Computed values

Compound & Space group & Case & Theory & Remark & Result \\
\hline
beta-silicon nitride & - & defect pair of C on the N site and Al on the Si site (C_{N}–Al_{Si}), charge +1, spin 1/2, on the N site with 3 Si at a mean 1.73 Å, about C1 symmetry, nucleus: N with 3 Si at 1.73 to 1.74 Å, 2.79 Å from the atom with the most spin & PBEsol on HSE06 geometries & - & isotropic ¹⁴N hyperfine coupling a 7.55 MHz; axial ¹⁴N hyperfine coupling b (A∥ = a + 2b) 3.65 MHz; quadrupole coupling eQVzz/h of ¹⁴N -1.85 MHz; net spin on the atom (in its Voronoi cell) 0.072 electrons \\
wurtzite GaN & P63mc & interstitial Co, charge +2, spin 3/2, about C3v symmetry, nucleus: N with 4 Ga at 1.98 to 2.00 Å, 2.41 Å from the atom with the most spin, mean of 3 alike & HSE06 & - & isotropic ¹⁴N hyperfine coupling a 4.74 MHz; axial ¹⁴N hyperfine coupling b (A∥ = a + 2b) 1.14 MHz; quadrupole coupling eQVzz/h of ¹⁴N -0.65 MHz; field-gradient asymmetry η 0.01; net spin on the atom (in its Voronoi cell) 0.047 electrons; net s spin on the atom (in its PAW sphere) 0.005 electrons \\
Si2N2O & Cmc21 & N on O's site next to interstitial H, charge +1, spin 1/2, about Cs symmetry, nucleus: N with 3 Si at 1.70 to 1.74 Å, 2.74 Å from the atom with the most spin, mean of 2 alike & PBEsol on HSE06 geometries & - & isotropic ¹⁴N hyperfine coupling a 0.78 MHz; axial ¹⁴N hyperfine coupling b (A∥ = a + 2b) 2.97 MHz; quadrupole coupling eQVzz/h of ¹⁴N -1.62 MHz; net spin on the atom (in its Voronoi cell) 0.057 electrons \\
wurtzite aluminum nitride & #186 & As on the Al site (As_{Al}), charge -3, spin 1/2, about C1 symmetry, nucleus: N with 3 Al at 1.79 to 1.81 Å, 2.57 Å from the atom with the most spin & HSE06 & this charge is never the stable one & isotropic ¹⁴N hyperfine coupling a 42.7 MHz; axial ¹⁴N hyperfine coupling b (A∥ = a + 2b) 8.55 MHz; quadrupole coupling eQVzz/h of ¹⁴N -0.23 MHz; field-gradient asymmetry η 0.81; net spin on the atom (in its Voronoi cell) 0.175 electrons; net s spin on the atom (in its PAW sphere) 0.016 electrons \\